| compound | space group | case | theory | result |
|---|---|---|---|---|
| β-silicon nitride | P63/m | Al incorporated on the Si sublattice paired with a Si-on-N antisite (Al(Si)–Si(N)), q = +4, point group Cs | PBEsol at r2SCAN's lattice | minimum Al-N bond distance at the defect site 1.841 Å |
| ZnO (zinc oxide) | - | Al incorporated on the Zn sublattice paired with N incorporated on the O sublattice (Al(Zn)–N(O)), q = 0, point group Cs | RPBE at r2SCAN's lattice | Al–N bond length at the defect 1.807 Å |
| AlN (aluminum nitride) | - | Al self-interstitial (Al(i)), q = +1, point group Cs | r2SCAN | Al–N bond distance (shortest at the defect center) in a 72-site supercell 1.831 Å; total spin moment m_spin 0 μB |